Computed values

r²SCAN-D4//ωB97X-D3(BJ) predicts that the gas-phase dissociative ionization e⁻ + SiEtCl → SiCl⁺ + C2H5 + 2 e⁻ (remark: not checked against measurements) has a thermochemical threshold energy at 0 K of 10.16 eV.
PBE0-D3(BJ)//ωB97X-D3(BJ) predicts that the gas-phase dissociative ionization e⁻ + GaCl3(OMe2) → GaCl2(OMe2) + Cl⁺ + 2 e⁻ (remark: not checked against measurements) has a thermochemical threshold energy at 0 K of 17.33 eV.
PBE0-D3(BJ)//ωB97X-D3(BJ) predicts that the gas-phase dissociative electron attachment e⁻ + SiMeCl → SiCl + CH3⁻ (remark: not checked against measurements) has a thermochemical threshold energy at 0 K of 3.11 eV.
PBE0-D3(BJ)//ωB97X-D3(BJ) gives gas-phase negative ion formation via e⁻ + SeI2 → SeI + I⁻ (remark: not checked against measurements) a thermochemical threshold energy at 0 K of -1.40 eV.